{"compound": "H-terminated In0.5Ga0.5P(001)-(2×2)", "system": "band of the P-H stretch of PH bonded to Ga, In and P (one mode per cell) at the reacting site before the step Zn(CH3)2(g) + H* → ZnCH3* + CH4(g) (at a surface P atom; with one H on each dimer), 1.3 nm² cell", "method": "rev-vdW-DF2", "remark": "not checked against measurements", "IR intensity per cell with the field normal to the surface [km/mol]": 2.5}
{"compound": "α-cristobalite SiO2(101) slab bearing 4.9 single silanols (≡Si-OH) per square nanometer of surface", "system": "band of the Si-O stretch of OH bonded to Hf and Si (mixed with the torsion of OH bonded to Si; 2 modes per cell) at the reacting site before the step Hf-O-H* + ZnEt2 → Hf-O-ZnEt* + C2H6 (earlier: HfCl4 binds at O-H and loses Cl as HCl, then H2O replaces the grafted group's Cl with OH, releasing HCl (three times)), 1.6 nm² cell", "method": "DFT (PBEsol)", "remark": "not checked against measurements", "IR intensity per cell with the field normal to the surface [km/mol]": 45}
{"compound": "hydroxylated α-Al2O3(0001) (15.3 bridging OH/nm²)", "system": "band of the bend of OH bonded to two Al and Hf (the higher in wavenumber of 2 such; 2 modes per cell) at the reacting site after the step O-H* + HfBr4 → O-HfBr3* + HBr, 1.4 nm² cell", "method": "DFT (PBEsol)", "remark": "not checked against measurements; the product may have lower forms; rough, from few k-points", "per-cell infrared absorption intensity summed over x and y in the surface plane [km/mol]": 260}
{"compound": "Si0.5Ge0.5(100)-(2×1), with one H on each dimer atom", "system": "band of the Hf-Si stretch of Si bonded to three Ge and Hf (mixed with the motion of the slab's own bonds; one mode per cell) at the reacting site after the step Si-H* + HfCl4 → Si-HfCl3* + HCl, 1.2 nm² cell", "method": "DFT (PBEsol)", "remark": "not checked against measurements; one random arrangement of the alloy; the product may have lower forms; less sure, as it couples to atoms that were held", "IR intensity per cell with the field normal to the surface [km/mol]": 14}
{"compound": "(0001) surface of β-Si3N4 bearing 6.0 NH2 and 6.0 NH per square nanometer", "system": "band of the twist of NH2 bonded to Hf and Si (mixed with the wag of NH2 bonded to Hf and Si; the higher in wavenumber of 2 such; one mode per cell) at the reacting site before the step N-HfCl(NH2)2* + NH3 → N-Hf(NH2)3* + HCl (earlier: HfCl4 binds at N-H and loses Cl as HCl, then NH3 replaces the grafted group's Cl with NH2, releasing HCl (twice)), 1.5 nm² cell", "method": "DFT (PBEsol)", "remark": "not checked against measurements; rough, from few k-points", "per-cell infrared absorption intensity summed over x and y in the surface plane [km/mol]": 71}
{"compound": "H-saturated Si(100)-2×1 (two H per dimer, one on each Si)", "system": "band of the antisymmetric C-H stretch of CH3 bonded to C (2 modes per cell) at the reacting site after the step Si-H* + Ru(EtCp)(dmpd) → Si-Ru(EtCp)* + Hdmpd (dmpd = 2,4-dimethylpentadienyl), 1.2 nm² cell", "method": "rev-vdW-DF2", "remark": "not checked against measurements; the product may have lower forms", "IR intensity per cell with the field normal to the surface [km/mol]": 4.1}
{"compound": "bare molybdenum (110) substrate", "system": "band of the rock of NH2 bonded to two Mo (one mode per cell) at the reacting site after the step NH3 → NH2* + H* (NH3 dissociates at a bond to H), 1.1 nm² cell", "method": "rev-vdW-DF2", "remark": "not checked against measurements; the product may have lower forms", "IR intensity per cell with the field normal to the surface [km/mol]": 0.0}
{"compound": "Ir(111), with a quarter layer of O in fcc hollows (2×2)", "system": "band of the Ru-C stretch of CH bonded to two C and Ru (mixed with the skeletal bend at C bonded to three C and Ru; skeletal bend at CH bonded to two C and Ru; 5 modes per cell) at the reacting site after the step Ru(EtCp)2 → C14H17Ru* + H* (Ru(EtCp)2 dissociates at a C-H bond of an ethyl's CH3), 1.0 nm² cell", "method": "r2SCAN+rVV10", "remark": "not checked against measurements; the product may have lower forms", "IR intensity per cell with the field normal to the surface [km/mol]": 8.0}